Calculated properties

| Compound | Symmetry | Case | Functional | Remark | Result | lab value |
|---|---|---|---|---|---|---|
| rock-salt HfC | - | bromine-for-carbon substitution, 1-in-16 replacement | PET-MAD-S 1.6 (machine-learned potential) | - | energy of substitution 2.21 eV | - |
| MgZnNa4Si2Se8 | Amm2 | - | GGA-PBEsol | - | ΔE_mix vs. I-42m MgNa₂SiSe₄ and I-42m ZnNa₂SiSe₄ 2.226 meV atom⁻¹ | - |
| ilmenite MgTiO₃(10-11) slab | - | 8.3 Å thick film | r2SCAN+D3(BJ) | - | calculated VBM–CBM gap 3.74 eV | bulk MgTiO3 (R-3): band gap 3.7 eV (298 K) |
| MgSc₃Pd₂ | - | thin (110)-oriented layer, approximately 12 Å thick, with Li on the outermost Mg sites | GAM | - | E_vac − E_F 3.33 eV | - |
| Ir₂Cu₃Al₃ | P3m1, No. 156 | - | r2SCAN+SOC | - | DOS near E_F (about ±0.4 eV) 0.346 states/eV per atom | - |
| TaNbCrRu | - | thin (110)-oriented layer, approximately 11 Å thick, with Ti on the outermost Cr sites | GGA-PBEsol | - | DOS near E_F (about ±0.2 eV) 0.911 states/eV per atom | - |
| ordered Zr₀.₅Ti₀.₅C(11-20) slab | R-3m, No. 166 | 6.4 Å thick film | GGA-PBEsol | - | DOS near E_F (about ±0.2 eV) 0.229 states/eV per atom | - |
| Sr₃Mg₂Au₃Sn(110) slab | Amm2, No. 38 | 8.2 Å thick film | PET-OMAD-S (machine-learned potential) | - | surface energy γ 0.77 J/m^2 | - |
| Sc5InN6 | Pmmm | neutral N interstitial, 48-atom cell | r²SCAN | - | max. displacement of host atoms 0.633 angstrom | - |
| MgPd₆Ag₅ | Cmmm, No. 65 | - | GGA-PBEsol | - | formation energy -0.17 eV per atom | - |
| Zr₂Ta₃Ge₄(010) slab | P2₁/c, No. 14 | 3.5 Å thick film | HSE | - | DOS near E_F (about ±0.2 eV) 0.691 states/eV per atom | - |
| RbSnCl₃(010) slab | Amm2, No. 38 | 15.2 Å thick film | HSE | doubtful: the cells may differ in a second way, such as a distortion that only some of them made, so their differences needn't come from the stated change | calculated minimum vertical band gap 2.943 eV | - |
| ZrCo₄P₂(001) slab | P4₂/mnm, No. 136 | 8.7 Å thick film | GGA-PBEsol | - | surface energy γ 2.71 J/m^2 | - |
| AgCl | R3m, No. 160 | sulfur-for-chlorine substitution (site 2 of 3), 1-in-12 replacement | MS1 | doubtful: the moment doesn't fit the electron count, so bands are partly filled on this k-mesh | net magnetic moment of the simulation cell (spin only) 0.850 Bohr magnetons; maximum local spin moment 0.197 Bohr magnetons | - |
| Cs₂AgIrCl₆ | Fm-3m, No. 225 | - | GGA-PBEsol | - | reciprocal of the direction-averaged inverse hole effective mass 2.314 m_0; G_VRH 13.78 GPa; polycrystalline Young's modulus (Hill) 36.76 GPa; elastic constant C11 54.43 GPa; elastic constant C12 28.05 GPa | - |
| BaCuAsS₄ | I-4, No. 82 | neutral arsenic vacancy defect, 28-atom simulation cell, with respect to the elemental phases | GGA-PBEsol | - | formation energy E_f 2.47 eV | - |
| MgPtPd₂ | P4/mmm, No. 123 | zinc-for-palladium substitution, 1-in-16 replacement | HSE | - | energy of substitution -0.89 eV | - |
| Co4ZnGa3 | P4/mmm | (110) surface, 10.0 Å film | r²SCAN | - | calculated VBM–CBM gap 0.00 eV | - |
| InN | F-43m | Ru substituting for In, 1 in 16 | vdW-DF3-opt1 | doubtful | energy of substitution 2.28 eV | - |
| Hf₈Al₄CN₃ | P-3m1, No. 164 | neutral nitrogen vacancy defect (site 1 of 2), cell size N_atoms = 48 | r²SCAN | - | DOS near E_F (about ±0.4 eV) 0.379 states/eV per atom | - |
| BaAl2S4 | Cccm | - | DD-r2SCANH | - | calculated VBM–CBM gap 5.53 eV | BaAl2S4 (cubic, Pa-3): band gap 4.1 eV |
| AlGeTe₃ | Cmc2₁, No. 36 | 2D sheet, 1 monolayer | vdW-DF2 | doubtful: it includes the strain energy of another functional's geometry | formation energy -0.14 eV per atom | - |
| K₂SiAs₂ | Ibam, No. 72 | neutral hydrogen interstitial, 30-atom simulation cell, with respect to the elemental phases | PET-MAD-S 1.6 (machine-learned potential) | - | formation energy E_f 0.91 eV | - |
| Pb₄SnSe₂Te₃(100) slab | I4mm, No. 107 | 4.4 Å thick film | HSE | - | calculated VBM–CBM gap 1.76 eV | - |
| Ti₃IrRh₂(101) slab | P4/mmm, No. 123 | 8.4 Å thick film | HISS | doubtful: it includes the strain energy of another functional's geometry | surface energy γ 2.27 J/m^2 | - |
| Ti₂TaIr(110) slab | P4/mmm, No. 123 | 6.5 Å thick film | PET-OMAD-S (machine-learned potential) | - | surface energy γ 2.20 J/m^2 | - |
| Ca₂RuGa | R3m, No. 160 | - | r²SCAN | - | cell volume per atom 28.5 Å^3/atom | - |
| Sr₃RuO₆ | R-3, No. 148 | neutral strontium vacancy defect, cell size N_atoms = 40 | HSE | - | DOS near E_F (about ±0.4 eV) 0.146 states/eV per atom; spin polarization near the Fermi level 81.52 %; net magnetic moment of the simulation cell (spin only) 6 Bohr magnetons; maximum local spin moment 1.163 Bohr magnetons | - |
| Nb₅Te₄ | I4/m, No. 87 | - | rev-vdW-DF2 | - | DOS near E_F (about ±0.4 eV) 0.653 states/eV per atom | - |
| Ba₂Ag₃In₄Ga | C222, No. 21 | - | r2SCAN+rVV10 | - | DOS near E_F (about ±0.4 eV) 0.519 states/eV per atom | - |
| Zr4CO | Pnc2 | neutral O vacancy, 24-atom cell | r²SCAN | - | average outward movement of the atoms coordinating the defect site 0.052 angstrom; max. displacement of host atoms 0.079 angstrom | - |
| Ga₄BP₅ | R3m, No. 160 | - | GGA-PBEsol | - | bulk modulus B_0 93 GPa | - |